{"compound": "PdIn2(010) slab", "space_group": "Fddd, No. 70", "system": "12.3 Å thick film", "method": "vdW-DF3-opt2", "vacuum work function [eV]": 4.25}
{"compound": "Mg4Pd3Au(11-20) slab", "space_group": "R-3m, No. 166", "system": "9.0 Å thick film", "method": "HSE", "vacuum work function [eV]": 4.07}
{"compound": "Ca2AlF8(100) slab", "space_group": "C2/m, No. 12", "system": "8.8 Å thick film", "method": "WC", "vacuum work function [eV]": 7.61}
{"compound": "Sc6RuGe2(10-10) slab", "space_group": "P-62m, No. 189", "system": "12.5 Å thick film", "method": "N12", "vacuum work function [eV]": 2.71}
{"compound": "NbNiAl2(110) slab", "space_group": "P4/mmm, No. 123", "system": "10.1 Å thick film", "method": "r²SCAN", "vacuum work function [eV]": 4.39}
{"compound": "hcp barium(0001) slab", "space_group": "P63/mmc, No. 194", "system": "3.6 Å thick film", "method": "GGA-PBEsol", "vacuum work function [eV]": 2.27, "experimental value": "Ba (Im-3m): work function 2.51 eV (average value)"}
{"compound": "Mg4ZnGa", "system": "(110)-oriented film, approximately 12 Å thick", "method": "HSE12", "vacuum work function [eV]": 3.88}
{"compound": "Ti3Au4(100) slab", "space_group": "I4/mmm, No. 139", "system": "8.4 Å thick film", "method": "r²SCAN", "vacuum work function [eV]": 4.03}
{"compound": "CdSnZn2Te4", "space_group": "C2/m", "system": "(100) surface, 20.5 Å film", "method": "r²SCAN", "vacuum work function [eV]": 4.54}
{"compound": "Ti5Te4", "space_group": "I4/m", "system": "(101) surface, 13.8 Å film", "method": "r²SCAN", "vacuum work function [eV]": 3.66}
{"compound": "kotulskite (palladium monotelluride)", "system": "(11-20) face, 10.4 Å thick film", "method": "HSE12s", "vacuum work function [eV]": 4.81}
{"compound": "Mg2ZnO3", "system": "(001)-oriented film, slab thickness ca. 13 Å, Miller indices {100} in the underlying cubic lattice, Cu substitution at the outermost Zn positions", "method": "GGA-PBEsol", "vacuum work function [eV]": 5.43}
{"compound": "Rh3Cu(11-20) slab", "space_group": "R-3m, No. 166", "system": "8.0 Å thick film", "method": "HSE", "vacuum work function [eV]": 4.30}
{"compound": "RuAl2(100) slab", "space_group": "Fddd, No. 70", "system": "8.2 Å thick film", "method": "HLE16", "vacuum work function [eV]": 5.24}
{"compound": "IrAu2Zn5(100) slab", "space_group": "I4/mmm, No. 139", "system": "10.0 Å thick film", "method": "r2SCAN+SOC", "remark": "doubtful: the cells may differ in a second way, such as a distortion that only some of them made, so their differences needn't come from the stated change", "vacuum work function [eV]": 4.62}
{"compound": "Zr2RuZn(110) slab", "space_group": "P4/mmm, No. 123", "system": "9.2 Å thick film", "method": "HSE", "vacuum work function [eV]": 4.11}
{"compound": "CaCo2P2", "system": "(100)-oriented film, ≈8-Å-thick layer with the outermost Ca substituted by Sr, indices in the ordered crystal's lattice basis", "method": "HSE", "vacuum work function [eV]": 3.48}
{"compound": "InTeS(110) slab", "space_group": "P21/c, No. 14", "system": "8.4 Å thick film", "method": "MS-B86bl", "vacuum work function [eV]": 4.94}
{"compound": "Pd2Au2Bi", "system": "(100)-oriented film, ≈14-Å-thick layer with the outermost Au substituted by Ag, indices in the ordered crystal's lattice basis", "method": "optPBE-vdW", "vacuum work function [eV]": 4.65}
{"compound": "ZrCuGa(110) slab", "space_group": "F-43m, No. 216", "system": "10.5 Å thick film", "method": "HSE", "vacuum work function [eV]": 3.91}
{"compound": "RhCo3Ni2", "space_group": "P3m1", "system": "(11-20) surface, 7.6 Å film", "method": "r²SCAN", "vacuum work function [eV]": 4.36}
{"compound": "Nb5TiC6(010) slab", "space_group": "C2/m, No. 12", "system": "14.1 Å thick film", "method": "r²SCAN", "vacuum work function [eV]": 3.70}
{"compound": "Fe2Ir", "space_group": "Cmcm", "system": "(010) surface, 13.2 Å film", "method": "HSE", "remark": "not the ground state; doubtful", "vacuum work function [eV]": 4.41}
{"compound": "Ba2Y2Bi2S(100) slab", "space_group": "I4/mmm, No. 139", "system": "7.7 Å thick film", "method": "HSE", "vacuum work function [eV]": 2.75}